DFT results

[r2SCAN+rVV10 with HSE06 band edges] vertical SnO/MoSi2N4 heterostructure of monolayers: electron barrier from the lower sheet into the upper = 1.48 eV
[r2SCAN meta-GGA] Bi3Ir on amorphous HfSiO4 (remark: a learned potential made the glass): work function of the parted electrode = 3.96 eV, unrelaxed work of separation = 0.129 J/m²
[r2SCAN+rVV10] Fd-3m MgRh2O4(111) covered by Pmmn Ag3Sn(100): shortest distance across = 2.11 Å, interface dipole = 1.11 eV
[r2SCAN+rVV10] vertical WSeTe/WTe2 heterostructure of monolayers: binding energy = 17.4 meV/Å², spacing = 3.91 Å, interface dipole = -0.0373 eV
[r2SCAN+rVV10 with HSE06 band edges] R-3m RbNdO2(0001) on top of P42/mnm SnO2(100) (remark: 4f levels left out): valence offset (film less substrate) = 2.79 eV, conduction offset (film less substrate) = 4.73 eV
[r2SCAN+rVV10] P-4m2 AlInAs2(100) [zincblende (110)] covered by P63/mmc Mg(10-11) (remark: this method failed a lab check: work of separation): work of separation = 1.20 J/m²
[r2SCAN+rVV10] F-43m GaP(110) covered by P63/mmc Os(10-11): shortest distance across = 2.25 Å, interface dipole = 0.862 eV
[r2SCAN+rVV10 with HSE06 band edges] P21/c MoO2(10-1) on Fm-3m ZrO2(110), fit 3 (remark: this method failed a lab check: a barrier's change between two metals on one substrate): electron barrier = 2.06 eV, hole barrier = 2.93 eV
[r2SCAN+rVV10] P63mc GaN(10-10) on I4/mmm Ca4Sb2O(001): work of separation = 0.987 J/m², shortest distance across = 2.32 Å, interface dipole = 0.528 eV
[r2SCAN with HSE06 band edges] La5Si3 on Ge(001): electron barrier = 0.417 eV, hole barrier = 0.235 eV
[r2SCAN+rVV10 with HSE06 band edges] Pnnm InS(100) on Cmcm Ta3N5(001): valence offset (film less substrate) = -1.85 eV, conduction offset (film less substrate) = -2.20 eV
[r2SCAN+rVV10 with HSE06 band edges] Fm-3m Al(100)/Fm-3m NdN(100) contact (remark: this method failed a lab check: a barrier's change between two metals on one substrate; 4f levels left out): electron barrier = -0.204 eV, hole barrier = 0.700 eV